1. BaYAgS3 [C2/m]: r²SCAN with spin–orbit coupling valence-band spin splitting Δv 0.00 meV, spin-splitting parameter α of the valence band 0.00 eV Å, conduction band spin-splitting energy 0.00 meV, conduction-band spin-splitting constant α 0.00 eV Å